Computed values

We ran SCAN on cubic Na2LaRuO6 (Fm-3m) and found that its atomic volume is 14.8 A^3/atom.